First-principles data

AM05 gives Heusler LiNi₂Ge a density of states within about 0.4 eV of the Fermi level of 0.583 states/eV per atom.
optB88-vdW gives Rh₈CoNi in P2/m, no. 10 a calculated band gap of 0.00 eV.